Computed values

Calculations on NbV2Ga3 (C2/m) with r²SCAN yield a density ρ of 7.644 g/cm3, an average nearest-neighbor distance ⟨d_NN⟩ of 2.646 Å, a length of lattice vector a of 8.944 Å, a unit cell dimension b of 3.823 Å, a lattice constant c of 5.534 Å and a conventional-cell β of 111.9 deg.

Calculations on TaRhFe (P6_3/mmc) with PET-OMat-S (machine-learned potential) yield a bulk elastic modulus of 228 GPa.

With PET-OMAD-S+D3(BJ) (machine-learned potential), we obtain for InGa3Te3S (P3m1) (-1% biaxial strain in the (0001) plane) a total energy per atom referenced to zero strain of 1.615 meV/atom and an average in-plane stress (σ_xx + σ_yy)/2 (tensile > 0) of -0.968 GPa.

Calculations on chromium diphosphide (CrP2) (P-6m2) with BEEF-vdW (remark: doubtful: the gap is so narrow that the bands may be crossed or inverted) yield a computed smallest valence-to-conduction band gap at the same k-point of 0.074 eV.

With r²SCAN, we obtain for Cs2RbMg3H9 (R-3m) (-2% strain applied along the [11-20] axis) an average volume per atom of 15.9 Å3/atom.

Calculations on LaLuO3 (Pnma) (+2% biaxial strain in the (001) plane) with r²SCAN (remark: without LO-TO splitting) yield a top zone-centre optical mode of 614 1/cm.

With r2SCAN+rVV10, we obtain for AgHgAlTe3 (Cm) an average volume per atom of 31.7 Å3/atom.

Calculations on Ca4TeSe3 (R-3m) with PET-OMat-S+D3(BJ) (machine-learned potential) yield a C44 of 41.14 GPa, an isotropic Poisson ratio (VRH) of 0.227, a longitudinal sound velocity v_l (polycrystalline) of 4.747 km s⁻¹, a v_t (polycrystal) of 2.820 km s⁻¹ and a Debye characteristic temperature from elastic data of 310.8 K.

With r²SCAN, we obtain for Sc2GeSi2 (P4/mbm) a density ρ of 4.068 g/cm3, an average nearest-neighbor distance ⟨d_NN⟩ of 2.563 Å, a length of lattice vector a of 6.749 Å, a lattice constant c of 3.920 Å and a mean distance d_avg of the 4 nearest atoms from the Ge site of 2.680 Å.

With rVV10, we obtain for TiVS4 (P2/m) a density ρ of 3.371 g/cm3, an average nearest-neighbor distance ⟨d_NN⟩ of 2.402 Å, a length of lattice vector a of 5.744 Å, a unit cell dimension b of 3.349 Å, a lattice constant c of 5.814 Å and a conventional-cell β of 90.09 deg.

Calculations on CuIn3P2Se2 (P-4m2) with r²SCAN yield a formation energy per atom of -0.46 eV atom⁻¹.

Calculations on YScSeS (Cm) with r²SCAN yield a density ρ of 4.850 g/cm3, an average nearest-neighbor distance ⟨d_NN⟩ of 2.663 Å, a length of lattice vector a of 6.593 Å, a unit cell dimension b of 11.43 Å, a lattice constant c of 7.029 Å and a conventional-cell β of 108.3 deg.

With PET-MAD-S 1.6 (machine-learned potential), we obtain for NaBe4As3 (P4/mmm) (remark: without LO-TO splitting) a top zone-centre optical mode of 547 1/cm.

With r2SCAN+D3(BJ), we obtain for vanadium(V) fluoride (VF5) (Cc) (at p = 1.5 GPa) a lattice constant c of 7.506 Å, a density ρ of 3.181 g/cm3, an average nearest-neighbor distance ⟨d_NN⟩ of 1.719 Å and a distance from F to its farthest first-shell neighbor of 1.733 Å.

Calculations on ZnCdSSe (Cm) (at 0.5 GPa) with GGA-PBEsol (remark: doubtful) yield a static dielectric constant κ of 9.9.

Calculations on ordered ZrS1.5Te0.5 (Pm) with rev-vdW-DF2 yield a D(E) averaged from about 0.2 eV below to about 0.2 eV above E_F of 0.092 states/eV per atom.